Calculations on RbTl3Si2Se6 in P1 with DFT (r2SCAN) yield a mean electronic relative permittivity of 5.898 and a long-wavelength refractive index (mean over directions) of 2.429.
Calculations on LuZnPO in R-3m (-2.4% uniaxial strain along [1-100], other dimensions held) with DFT (r2SCAN) (remark: doubtful) yield a mean electronic relative permittivity of 7.799 and a long-wavelength refractive index (mean over directions) of 2.793.